Calculated properties

A neutral Zn vacancy in Ti3ZnO in Cmcm (30-atom cell, from the pure elements) was studied in DFT (r2SCAN), where its defect formation enthalpy ΔHf equals 2.34 eV. a CrB-type NbB(100) slab (6.6 Å thin film) was studied in optB88-vdW, where its vacuum work function equals 4.34 eV. When NbB (Cmcm) is measured, the work function is 3.61 eV (298 K). Within PET-MAD-S 1.6 (machine-learned potential), an intermetallic La₃Ru₂Cu₄(010) slab in C2/m (6.3 Å thin film) is found to have a specific surface energy of 1.07 J m-2. Within hybrid DFT (HSE06), a neutral In-on-Pd antisite defect (site 1 of 3) in intermetallic Mg₄Pd₃In in P4/mmm (32-atom supercell, referenced to the pure elements) (remark: doubtful: it includes the strain energy of another functional's geometry) is found to have a defect formation enthalpy ΔHf of 1.67 eV.